Formula & Theory & Result \\
\hline
Na(111) (Im$\bar{3}$m)/HfTe$_2$(0001) (P$\bar{3}$m1) stack & r2SCAN+rVV10 & work of separation 0.779 J m⁻²; minimum interfacial distance 3.02 Å; contact potential difference Φ(film) − Φ(substrate) -2.19 eV \\
Fd-3m Si(110) on I-42d CuAlSe2(110) & r2SCAN+rVV10 & work of separation 1.90 J m⁻²; minimum interfacial distance 2.24 Å; interface dipole potential 0.323 eV \\